DFT results

Crystal & System & Theory & Remark & Higher of the two faces' vacuum levels minus the valence band edge energy [eV] & Ionisation energy I measured to the lower of the slab's two vacuum levels [eV] & Electron affinity of the surface with the higher vacuum level [eV] & E$_{vac}$ − E$_{CBM}$ on the side where the vacuum level is lower [eV] & Calculated band gap (counting any surface states) [eV] \\
\hline
freestanding (110)-oriented monoclinic Hf$_{0.5}$Zr$_{0.5}$O$_2$ (P21/c) thin film with a thickness of 8 cation layers & alternating Hf and Zr planes, 3 NH$_3$ adsorbed per 38 Å² cell on each surface & one-shot HSE06 on r2SCAN+rVV10 orbitals and geometries & not checked against measurements; some molecules are loosely bound and turn easily; sensitive to the arrangement of H; the k-mesh can miss a band edge & 6.11 & 6.06 & 0.70 & 0.65 & 5.40 \\